Simulation summary

orthorhombic calcium scandium oxide (CaSc2O4) (space group #62), (001)-oriented surface, terminated by O over O and Ca by r2SCAN → computed surface electronic gap 3.88 eV
triclinic CaFe2(P2O7)2 (space group #2), (001)-oriented surface, terminated by a half-occupied layer of CaFe over O by r2SCAN+U → computed surface electronic gap 1.81 eV
monoclinic BiAlS3 (space group #14), (10-1)-oriented surface, terminated by S over S and S by r2SCAN+rVV10 → computed surface electronic gap 2.35 eV
As2Te2S (space group R-3m), (10-17) surface, ending in Te over As by r2SCAN+rVV10 → computed surface electronic gap 0.76 eV
orthorhombic TlCdBr3 (space group #62), (102)-oriented surface, terminated by Tl over Br by r2SCAN+rVV10 → computed surface electronic gap 2.67 eV
monoclinic Cu2CdGeSe2S2 (space group #5), (001)-oriented surface, terminated by a half-occupied layer of Cd over Se by r2SCAN → computed surface electronic gap 0.44 eV
Mg2OSe (space group Pmmn), (001) surface, ending in MgSe over O by r2SCAN → computed surface electronic gap 2.84 eV
orthorhombic BaAgScSe2S (space group #63), (011)-oriented surface, terminated by Ag over SeS by r2SCAN → computed surface electronic gap 1.29 eV
orthorhombic Ba2Ge2Te5 (space group #33), (100)-oriented surface, terminated by 2 Te over Ba by r2SCAN+rVV10 → computed surface electronic gap 0.97 eV
triclinic CuSeO4·5H2O (space group #2), (01-1)-oriented surface, terminated by H (out of SeH) over OH (out of O2H), O (out of OH), H, H (out of OH), O (out of O2H), OH, Se (out of SeH) and H by r2SCAN+rVV10 → computed surface electronic gap 1.12 eV
cubic dipotassium hexafluoromanganate, (110)-oriented surface, terminated by 2 F over K2MnF2 by r2SCAN+U → computed surface electronic gap 3.78 eV
monoclinic Sr2WO5 (space group #15), (001)-oriented surface, terminated by a half-occupied layer of O over Sr by r2SCAN → computed surface electronic gap 2.86 eV
PbAl2O4 (space group Ama2), (120) surface, ending in half a plane of O over O and Al by r2SCAN → computed surface electronic gap 2.64 eV
LiMg4Os2H13 (space group P63/mmc), (10-10) surface, ending in half a plane of Mg4H6 over 4 H by r2SCAN → computed surface electronic gap 3.30 eV
Sb4(P2Se6)3 (space group P21/c), (10-4) surface, ending in Se over Se and Se by r2SCAN+rVV10 → computed surface electronic gap 1.50 eV
Rb2Mo3O9(SeO3) (space group P63), (10-10) surface, ending in O (out of MoO4) over half a plane of Se, O, MoO3 (out of MoO4) and MoO2 by r2SCAN → computed surface electronic gap 2.89 eV
monoclinic Li8Bi2PdO10 (space group #12), (20-5)-oriented surface, terminated by Li8Bi2PdO10 over Li8Bi2PdO10 by r2SCAN → computed surface electronic gap 0.00 eV
monoclinic Ca2Ti3O8 (space group #12), (31-1)-oriented surface, terminated by 2 O over Ti by r2SCAN → computed surface electronic gap 3.24 eV
La2FeAlO6 (space group R-3), (11-20) surface, ending in O over O and O by r2SCAN+U → computed surface electronic gap 2.47 eV
Ca3Cu2O5 (space group Immm), (011) surface, ending in half a plane of O over Cu, O and Ca by r2SCAN → computed surface electronic gap 0.95 eV
monoclinic Na(H3PO4)(HSO4) (space group #4), (101)-oriented surface, terminated by Na over H by r2SCAN+rVV10 → computed surface electronic gap 5.82 eV
magnesium monoxide (MgO), (210)-oriented surface, terminated by a half-occupied layer of MgO over MgO by r2SCAN → computed surface electronic gap 3.72 eV
hexagonal BaPdTe (space group #194), (10-11)-oriented surface, terminated by a half-occupied layer of Ba over Pd by r2SCAN+rVV10 → computed surface electronic gap 0.26 eV
monoclinic CuNbO3 (space group #14), (010)-oriented surface, terminated by 2 O over O by r2SCAN → computed surface electronic gap 0.83 eV